Computed values

cubic CuAl<sub>7</sub> [Fm-3m] by r2SCAN meta-GGA → electron-phonon coupling constant λ 0.393, electrons' mean free path at 300 K 14.80 nm